the exchange reaction InF3(g) + SiCl(CH3)3(g) → InClF2(g) + SiF(CH3)3(g) was studied in ωB97M-V//ωB97X-D3(BJ) (remark: not checked against measurements), where its heat of reaction ΔH at 298 K equals -100.4 kJ/mol, its Gibbs free energy change for the reaction at 100 °C and 1 bar equals -103.4 kJ/mol, its Gibbs free energy change for the reaction at 200 °C and 1 bar equals -104.1 kJ/mol, its Gibbs free energy change for the reaction at 300 °C and 1 bar equals -104.7 kJ/mol and its Gibbs free energy change for the reaction at 400 °C and 1 bar equals -105.3 kJ/mol.

Within LAK ΔSCF on r2SCAN geometries, a Ga atom (neighbours O at 1.93, 1.94, 1.95 and 2.14 Å; H at 1.59 Å; nearest metal Zn at 2.88 Å; 1.59 Å from the defect) at an O vacancy holding one H (charge -1; as H on metal; the missing O was bonded to 1 In, 1 Ga and 1 Zn; nearest metals In at 1.6 Å, Zn at 1.9 Å, Ga at 2.1 Å, Ga at 3.1 Å and Ga at 3.3 Å) in non-crystalline In–Ga–Zn oxide with [In]:[Ga]:[Zn] = 1:2:1 (remark: not checked against measurements; a learned potential made the glass; it may ionize in a larger cell; metals trap two of the electrons, and in HSE06 such forms are almost never as stable as charge +1; includes a lasting rearrangement of the glass; without the cell's charged background, about 0.2 eV higher per unit of positive charge) is found to have a Ga 2p XPS binding energy shift vs. the mean over Ga atoms in the defect-free film of 0.08 eV.

Within r2SCAN ΔSCF on r2SCAN+rVV10 geometries, an N atom (bonded to 2 C and Hf, and to Pd of the surface; one of 2 alike) of intact adsorbed Hf(NMe2)4 on bare (111)-oriented palladium surface (coverage 0.95 per nm²) (remark: its lab check passed, but had no case like this) is found to have a binding energy of the N 1s photoemission line (zero at the Fermi level, calibrated using one measured line) of 397.73 eV.

A nearest-neighbor H_i–Li_Ga pair in β-Ga2O3 (charge 0, spin 1/2, on the Ga site with 4 O at a mean 1.84 Å, about C1 symmetry, nucleus: Ga with 6 O at 1.92 to 2.08 Å, 2.0 Å from the atom with the most spin) was studied in DD-PBE0 on HSE06 geometries (remark: the isotropic part lacks core polarization), where its Fermi contact term for ⁶⁹Ga equals -56.4 MHz and its axial hyperfine coupling constant b of ⁶⁹Ga (with A∥ = a + 2b) equals -0.39 MHz.

Zinc impurity atoms dissolved in IrSi [Pnma] (rich limits set by the pure elements or spontaneous vacancies, ignoring other compounds) was studied in PBEsol on r2SCAN geometries (remark: not checked against measurements), where its equilibrium interstitial diffusion activation energy Q in the Ir-rich limit, measured from its lowest-energy site equals 2.22 eV and its equilibrium interstitial diffusion activation energy Q in the Si-rich limit, measured from its lowest-energy site equals 2.90 eV.

Within HSE06 ΔSCF, an O atom (bonded to 1 H at 0.99 Å and 2 Si at 1.75 to 1.86 Å; bonded to the added H; 0.9 Å into the amorphous SiO2 from the interface) at interstitial H (charge +1; 1.4 Å into the amorphous SiO2 from the interface) in a stack of SiO2/Si(111) (remark: atoms' shifts narrowly missed their lab check; one small model of the interface) is found to have a ΔEB(O 1s) referenced to the average line position inside the a-SiO2 layer without the defect of 2.19 eV.

Within optB88-vdW//rev-vdW-DF2, the reaction MoBr4* + Si* → MoBr3* + SiBr* on Si-terminated tetragonal MoSi2(112) precovered with 16.9 Si per nm² (1.24 nm² cell) (remark: the same calculation in rev-vdW-DF2 missed its lab check on clean surfaces' barriers; the layer has a lower arrangement that the search missed; the surface itself rearranges; the layer rearranges into a lower form than its reference; the clean surface's value is doubtful) is found to have an ETS(covered) − ETS(clean), both relative to the gas phase of -0.70 eV.

Within HSE06, a nearest-neighbor N_O–N_O pair in alpha-quartz SiO2 (in its lowest form at each charge) (remark: the supercell may bias an open shell's anisotropy; depends on the cell's size; not checked against measurements) is found to have a ΔE_form at ε_vol = -1.5% (hydrostatic), q = +1, EF at VBM of -116 meV, a ΔE_form at ε_vol = +1.5% (hydrostatic), q = +1, EF at VBM of 136 meV, a formation energy at -2% (001) biaxial strain relative to the unstrained crystal, charge state +1, Fermi level at the valence band maximum of -338 meV, a formation energy at +2% (001) biaxial strain relative to the unstrained crystal, charge state +1, Fermi level at the valence band maximum of 457 meV, an E_form(ε = -1%) − E_form(ε = 0), uniaxial σ ∥ [100], q = +1, EF = EV, lowest-energy orientation of -163 meV and an E_form(ε = +1%) − E_form(ε = 0), uniaxial σ ∥ [100], q = +1, EF = EV, lowest-energy orientation of 30 meV.

Within binary-encounter-Bethe (BEB) theory on G0W0 levels//ωB97X-D3(BJ), gaseous WCl(NH2) (name: amidochlorotungsten) (remark: not checked against measurements; a ground state's spin is unsure) is found to have a Maxwell-averaged electron ionisation rate coefficient ⟨σv⟩ at Te = 2 eV of 8.2e-16 m³/s, a Maxwell-averaged electron ionisation rate coefficient ⟨σv⟩ at Te = 3 eV of 5.1e-15 m³/s, a Maxwell-averaged electron ionisation rate coefficient ⟨σv⟩ at Te = 5 eV of 2.6e-14 m³/s and a Maxwell-averaged electron ionisation rate coefficient ⟨σv⟩ at Te = 10 eV of 1.1e-13 m³/s.

Within r2SCAN+rVV10, a lone aluminum adatom at an A step on Al(111) whose edge has silver in every second site (remark: this method missed its lab check on barriers; the adatom is metastable, as it's lower once it enters or rearranges the surface; the added element's arrangement is assumed) is found to have an Ea for hopping on the upper terrace of 0.031 eV, a ledge diffusion barrier, hopping at the foot of the step of 0.444 eV, an energy barrier for an adatom at the upper step edge to hop down to the lower terrace of 0.339 eV, an EES (hopping), descent saddle relative to terrace saddle of 0.304 eV, an interlayer diffusion barrier by the exchange (push-out) mechanism, from the upper step edge of 0.015 eV and an ES barrier for descent by exchange, E_saddle(step) − E_saddle(terrace) of -0.019 eV.

Within r2SCAN on HSE06 geometries, Sc on Zr's site in monoclinic ZrO2 [P21/c] (charge 0, spin 1/2, about C1 symmetry, nucleus: O with 2 Zr at 2.17 to 2.26 Å and 1 Sc at 2.20 Å, with the most spin) (remark: a lower, rearranged state exists; in a test radical the isotropic part was over 25% off the all-electron value) is found to have an isotropic part of the ¹⁷O hyperfine tensor of -83.3 MHz and an electron–nuclear dipolar coupling constant T for ¹⁷O (A∥ = A_iso + 2T) of -108 MHz.

Within r2SCAN ΔSCF on r2SCAN+rVV10 geometries, a Si atom (in H3OSi; bonded to 2 H and O, and to 2 O of the surface) of the adsorbed product of the step O-SiH2(NEt2)* + H2O → O-SiH2(OH)* + HNEt2 (earlier: SiH2(NEt2)2 binds at O-H and loses NEt2 as HNEt2) on hydroxylated (-111) surface of monoclinic HfO2 with 2.3 terminal and 2.3 bridging OH groups per nm² (coverage 0.76 per nm²) (remark: not checked against measurements; the product may have lower forms) is found to have a ΔBE Si 2p3/2 vs. isolated SiH2(NEt2)2 molecule (Si bonded to 2 H and 2 N) of 0.53 eV, an initial-state part of the Si 2p3/2 shift (relative to Si bonded to 2 H and 2 N in gaseous SiH2(NEt2)2) of 1.55 eV and a final-state (screening) part of the Si 2p3/2 shift (relative to Si bonded to 2 H and 2 N in gaseous SiH2(NEt2)2) of -1.02 eV.

The etch step I2(g) → I (on a further Si) + I (on a further Si), with the surface's Si-Si parted, and Si-H formed (the first reaction of I2 near the Si-Si back bond of (*Si)(*SiH)2SiI) on Si(110) surface with each topmost Si atom bonded to one H atom (1.25 nm² cell) was studied in transition-state theory on rev-vdW-DF2//r2SCAN+rVV10 (remark: r2SCAN+rVV10 missed its lab check on barriers; a lower path may exist; another bond may react more easily), where its base-10 logarithm of the reaction rate in s⁻¹ per unoccupied site, starting from the gaseous reactant at 1 Torr and 25 °C equals -13.1, its base-10 logarithm of the reaction rate in s⁻¹ per unoccupied site, starting from the gaseous reactant at 1 Torr and 250 °C equals -6.9, its base-10 logarithm of the reaction rate in s⁻¹ per unoccupied site, starting from the gaseous reactant at 1 Torr and 600 °C equals -3.4, its log10 of the elementary-step rate constant in s⁻¹ from the adsorbed state at T = 25 °C equals -10.1, its log10 of the elementary-step rate constant in s⁻¹ from the adsorbed state at T = 250 °C equals -0.6 and its log10 of the elementary-step rate constant in s⁻¹ from the adsorbed state at T = 600 °C equals 4.5.

the transition state for the gas-phase protolysis reaction TaClI4 + HCl → TaCl2I3 + HI (singlet path) was studied in ωB97X-D3(BJ), where its length of the Ta-I bond being cleaved equals 2.92 angstrom, its Mayer bond order (MBO) of the Ta–I bond being broken equals 0.61, its length of the H-Cl bond being cleaved equals 1.63 angstrom, its Mayer bond order (MBO) of the H–Cl bond being broken equals 0.35, its interatomic distance R(Ta-Cl) of the incipient bond equals 2.54 angstrom and its Mayer bond index for the forming Ta-Cl bond equals 0.67.

Within DD-PBE0 + transition-state theory with r2SCAN prefactors, H interstitial defect in a-In-Ga-Sn-Zn-O (In:Ga:Sn:Zn = 2:1:1:2 at.) (145-atom sample no. 2) (remark: a learned potential made the glass; the activation energy is too high, to judge by measurements on In-Ga-Zn oxides) is found to have an Ea from an Arrhenius fit of the defect diffusivity over 100–400 °C, charge state +1 of 1.29 eV and a log10 D0 (cm²/s), q = +1, 100–400 °C of -1.2.

the reaction Rh(MeCp)(chd)* → Rh(cyclo[CH2CHCHCHCHCH])(MeCp)* + H* on Rh(111) precovered with 1.3 (MeCp) per nm² (1.57 nm² cell, chd: 1,3-cyclohexadiene) was studied in harmonic transition-state theory on RPBE//rev-vdW-DF2 (remark: may be too fast, as any rise to the separated fragments isn't counted; the reactant is unbound in this method, so this means little), where its log10(kf/s⁻¹) at 200 °C equals 6.1, its log10(kf/s⁻¹) at 300 °C equals 7.3 and its log10(kf/s⁻¹) at 400 °C equals 8.1.